When an O atom (bonded to 1 In, 2 Ga and 1 Zn; 3.66 Å from the defect) at interstitial H (charge -1; as H on metal; nearest metals Zn at 1.6 Å, Zn at 2.0 Å, Zn at 2.6 Å, Ga at 3.1 Å and Ga at 3.2 Å) in low-density amorphous InGaZnO4 (5.53 g/cm³) is calculated with DFT (r2SCAN) (remark: not checked against measurements; a learned potential made the glass; usually not the lowest form at this charge; without the cell's charged background, about 0.2 eV higher per unit of positive charge; with the core hole its sign may differ), the initial-state O 1s core-level binding energy shift relative to the O average in the defect-free film is -0.42 eV and the defect-induced initial-state shift in the O 1s binding energy of the same atom is 0.01 eV.